Computed values

titanium diboride (TiB2) in P6/mmm, germanium impurity atoms dissolved, Δμi ≤ 0 and vacancy E_f ≥ 0 as the only bounds on the rich limits, no limits from other compounds; RPBE on r2SCAN geometries (remark: the same calculation in r2SCAN missed its lab check; may not be converged with the cell's size; this route is in doubt); equilibrium Ea for Ti-vacancy-assisted diffusion from the ground-state site, Ti-rich: 12.88 eV; B-rich equilibrium activation enthalpy of diffusion via V_Ti, with its most stable site as the zero of energy: 5.75 eV
titanium nitride (TiN) in Fm-3m, hafnium impurity atoms dissolved, Δμi ≤ 0 and vacancy E_f ≥ 0 as the only bounds on the rich limits, no limits from other compounds; DFT (r2SCAN) (remark: this method missed its lab check); equilibrium Ea for Ti-vacancy-assisted diffusion from the ground-state site, Ti-rich: 6.78 eV; N-rich equilibrium activation enthalpy of diffusion via V_Ti, with its most stable site as the zero of energy: 4.57 eV